At the r2SCAN+D3(BJ) level, Sn$_{2}$Ta$_{2}$SSe$_{7}$ (P3m1, no. 156) shows a density of states within about 0.4 eV of the Fermi level of 0.328 states/eV per atom.
According to optB86b-vdW, Sr$_{3}$NbFe$_{2}$O$_{9}$ (P-3m1, no. 164) has a density of states within about 0.4 eV of the Fermi level of 0.270 states/eV per atom, a spin polarisation near the Fermi level of -36.02 % and a largest spin moment on one atom of 2.673 μB.
According to HSE, CrPt$_{9}$Au$_{2}$ (P4/mmm, no. 123) has a density of states within about 0.4 eV of the Fermi level of 0.606 states/eV per atom, a spin polarisation near the Fermi level of 2.31 % and a largest spin moment on one atom of 3.148 μB.
According to HSE, CrPt$_{2}$Cu (P4/mmm, no. 123) has a density of states within about 0.4 eV of the Fermi level of 0.302 states/eV per atom and a largest spin moment on one atom of 3.306 μB.
According to GGA-PBEsol, Cu5Al6 (Immm) has a density of states within about 0.4 eV of the Fermi level of 0.273 states/eV per atom.
According to BEEF-vdW, Ti$_{4}$Ta$_{4}$TeSe$_{3}$ (I4mm, no. 107) (at the lattice parameters of Hf$_{4}$Ta$_{4}$TeSe$_{3}$) has a density of states within about 0.4 eV of the Fermi level of 0.765 states/eV per atom.
According to GGA-PBEsol, Fe$_{8}$Co$_{3}$Pt$_{2}$Ni$_{3}$ (Amm2, no. 38) ((100) in-plane biaxial strain of +1.6%, no out-of-plane cell relaxation) has a density of states within about 0.4 eV of the Fermi level of 1.011 states/eV per atom, a spin polarisation near the Fermi level of -44.76 %, a largest spin moment on one atom of 2.728 μB, an energy relative to the unstrained cell of 8.672 meV/atom and a mean in-plane stress, positive in tension of 7.172 GPa.
At the r²SCAN level, W3MoCu2Co10 (P4/mmm) (at 7.5 GPa) shows a density of states within about 0.4 eV of the Fermi level of 0.687 states/eV per atom and a spin polarisation near the Fermi level of -21.02 %.
According to r²SCAN, Hf2MoCo6Al3 (P4/mmm) (+3.6% biaxial strain in the (001) plane) has a density of states within about 0.4 eV of the Fermi level of 0.357 states/eV per atom, a spin polarisation near the Fermi level of 48.28 % and a largest spin moment on one atom of 1.382 μB.
At the HSE level, PbRuO$_{3}$ (Pnma, no. 62) (6 GPa) shows a density of states within about 0.4 eV of the Fermi level of 0.163 states/eV per atom, a spin polarisation near the Fermi level of -98.01 % and a largest spin moment on one atom of 1.220 μB.
According to SCAN+rVV10, Mg4Ir3RhPt4Zn4 (P-43m) has a density of states within about 0.4 eV of the Fermi level of 0.292 states/eV per atom.
According to PBEsol+D3, Cu$_{3}$AsTe$_{4}$ (Pmn2$_{1}$, no. 31) (ε$_{biax}$ = -1.5% in the (001) plane) has a density of states within about 0.4 eV of the Fermi level of 0.472 states/eV per atom.
According to HSE, Sc2Pd2Ge3 (Cmcm) has a density of states within about 0.4 eV of the Fermi level of 0.369 states/eV per atom.
At the r2SCAN+SOC level, Sb$_{3}$S$_{4}$ (P6$_{3}$/m, no. 176) shows a density of states within about 0.4 eV of the Fermi level of 0.369 states/eV per atom.
At the HSE level, Y3Pd4As4 (Immm) shows a density of states within about 0.4 eV of the Fermi level of 0.265 states/eV per atom.
At the r²SCAN level, Mn$_{3}$FeCo$_{2}$Ni$_{6}$ (Pmm2, no. 25) (ε$_{biax}$ = -2% in the (001) plane) (remark: doubtful: it relaxed to a cell whose proportions differ from the given one's by over 8%) shows a density of states within about 0.4 eV of the Fermi level of 0.603 states/eV per atom, a spin polarisation near the Fermi level of -49.37 %, a largest spin moment on one atom of 3.585 μB, an energy relative to the unstrained cell of 11.27 meV/atom and a mean in-plane stress, positive in tension of -7.432 GPa.